DFT results

formula & case & method & remark & Si-B WBO (bond to leaving group) & net atomic charge of the silicon centre from intrinsic atomic orbitals [e] & IAO charge q(B) of the leaving atom [e] \\
\hline
first transition state in the aqueous cleavage of the Si-B bond of Si(OH)3-BH3⁻ (a cluster model of boron-doped silicon) by HF & 3 further explicit waters, etchant at 1 mol/L, direct path with no adduct; at this point: H transfer & ωB97M-V/SMD//B3LYP-D4 & - & 0.87 & 1.68 & -0.68 \\
the first transition state in the aqueous cleavage of the Si-B bond of Si(OH)3-BH3⁻ (a cluster model of boron-doped silicon) by HF2⁻ & 3 further explicit waters, etchant at 1 mol/L, direct path with no adduct; at this point: H transfer & ωB97M-V/SMD//B3LYP-D4 & continuum solvation is poor at so high a charge & 0.86 & 1.67 & -0.69 \\